DFT results

[r²SCAN+U+rVV10 shifted to the HSE06 gap] Fe2PuCl8 (C2/m): principal refractive index at 589 nm (axis inclined 43° to c) = 1.62, b-axis refractive index at 589 nm = 1.82, principal refractive index at 589 nm (46° from a) = 1.98
[r²SCAN shifted to the HSE06 gap] FrLi3Cl4 (Cmcm): n (E ∥ a, λ = 589 nm) = 1.70, b-axis refractive index at 589 nm = 1.69, refractive index n in the crystallographic c direction at λ = 589 nm = 1.70
[r²SCAN+rVV10 shifted to the HSE06 gap] Rb5GdO4 (Pmmn, no. 59): n (E ∥ a, λ = 589 nm) = 1.76, b-axis refractive index at 589 nm = 1.76, refractive index n in the crystallographic c direction at λ = 589 nm = 1.73
[r²SCAN shifted to the HSE06 gap] Ra2H3Cl (P-3m1, no. 164): refractive index at 589 nm (E ⊥ c) = 2.00, refractive index n in the crystallographic c direction at λ = 589 nm = 1.94
[r²SCAN+rVV10 shifted to the HSE06 gap] Cs3ScAs2 (Ibam, no. 72): n (E ∥ a, λ = 589 nm) = 3.23, b-axis refractive index at 589 nm = 2.94, refractive index n in the crystallographic c direction at λ = 589 nm = 2.95
[r²SCAN+rVV10 shifted to the HSE06 gap] niobium oxide diiodide (NbOI2) (C2, no. 5): index of refraction for 589 nm light polarized perpendicular to the bc-plane = 2.80, b-axis refractive index at 589 nm = 2.83, refractive index n in the crystallographic c direction at λ = 589 nm = 3.36
[r²SCAN shifted to the HSE06 gap] Rb2Al2O(AsO4)2 (P-1, no. 2): principal refractive index at 589 nm (18° from a) = 1.58, index of refraction at 41° to the b-axis for a wavelength of 589 nm = 1.59, principal refractive index at 589 nm (axis inclined 48° to c) = 1.61
[r²SCAN+rVV10 shifted to the HSE06 gap] Rb2PH (Pnma, no. 62): n (E ∥ a, λ = 589 nm) = 2.18, b-axis refractive index at 589 nm = 2.30, refractive index n in the crystallographic c direction at λ = 589 nm = 2.10
[r²SCAN+U+rVV10 shifted to the HSE06 gap] MnVCl6 (P1, no. 1): principal refractive index at 589 nm (axis inclined 45° to c) = 1.85, index of refraction at 26° to the b-axis for a wavelength of 589 nm = 2.01, principal refractive index at 589 nm (58° from a) = 2.55
[r²SCAN shifted to the HSE06 gap + spin-orbit coupling] BaPbTeSe (P4/mmm, no. 123): refractive index at 589 nm (E ⊥ c) = 4.30, refractive index n in the crystallographic c direction at λ = 589 nm = 4.55
[r²SCAN+rVV10 shifted to the HSE06 gap] C28H18N4O2 (P-1): principal refractive index at 589 nm (axis inclined 45° to c) = 1.65, index of refraction at 44° to the b-axis for a wavelength of 589 nm = 2.37, principal refractive index at 589 nm (49° from a) = 3.95
[r²SCAN shifted to the HSE06 gap] copper silver selenide (AgCuSe) (Cm, no. 8): refractive index along c* at a wavelength of 589 nm = 3.71, b-axis refractive index at 589 nm = 3.96, n (E ∥ a, λ = 589 nm) = 4.47
[r²SCAN shifted to the HSE06 gap] Tl2EuP4O12 (I-4): refractive index at 589 nm (E ⊥ c) = 1.98, refractive index n in the crystallographic c direction at λ = 589 nm = 2.12
[r²SCAN shifted to the HSE06 gap] Ra2CuWO6 (I4/mmm): refractive index at 589 nm (E ⊥ c) = 2.37, refractive index n in the crystallographic c direction at λ = 589 nm = 2.10
[r²SCAN+rVV10 shifted to the HSE06 gap] ordered W0.875Mo0.125Se2 (P-6m2, no. 187): refractive index at 589 nm (E ⊥ c) = 4.74, refractive index n in the crystallographic c direction at λ = 589 nm = 3.25
[r²SCAN+U shifted to the HSE06 gap] ZnMnSn2O6 (R3, no. 146): refractive index at 589 nm (E ⊥ c) = 2.05, refractive index n in the crystallographic c direction at λ = 589 nm = 2.00
[r²SCAN+U shifted to the HSE06 gap] TlCe(CO3)2 (C2/c, no. 15): principal refractive index at 589 nm (axis inclined 22° to c) = 1.67, b-axis refractive index at 589 nm = 1.77, principal refractive index at 589 nm (44° from a) = 1.80
[r²SCAN+rVV10 shifted to the HSE06 gap] RbPSe3 (P3121, no. 152): refractive index at 589 nm (E ⊥ c) = 2.65, refractive index n in the crystallographic c direction at λ = 589 nm = 2.61
[r²SCAN+rVV10 shifted to the HSE06 gap] C7H24NNaO5S2 (P-1, no. 2): principal refractive index at 589 nm (30° from a) = 1.58, principal refractive index at 589 nm (axis inclined 17° to c) = 1.70, index of refraction at 40° to the b-axis for a wavelength of 589 nm = 1.73
[r²SCAN shifted to the HSE06 gap] TlYIn2O6 (R3, no. 146): refractive index at 589 nm (E ⊥ c) = 2.21, refractive index n in the crystallographic c direction at λ = 589 nm = 2.12
[r²SCAN shifted to the HSE06 gap] antimonyl chloride (SbOCl) (P21/c, no. 14): principal refractive index at 589 nm (35° from a) = 2.05, b-axis refractive index at 589 nm = 2.10, principal refractive index at 589 nm (axis inclined 48° to c) = 2.13
[r²SCAN+rVV10 shifted to the HSE06 gap] C12H14ClNO2S (P-1, no. 2): index of refraction at 45° to the b-axis for a wavelength of 589 nm = 1.55, principal refractive index at 589 nm (52° from a) = 1.82, principal refractive index at 589 nm (39° from a) = 2.05
[r²SCAN shifted to the HSE06 gap] SrAl2Ge2O8 (P-3, no. 147): refractive index at 589 nm (E ⊥ c) = 1.61, refractive index n in the crystallographic c direction at λ = 589 nm = 1.62
[r²SCAN+U shifted to the HSE06 gap] KNi(SO4)2 (P-3, no. 147): refractive index at 589 nm (E ⊥ c) = 0.50, refractive index n in the crystallographic c direction at λ = 589 nm = 0.77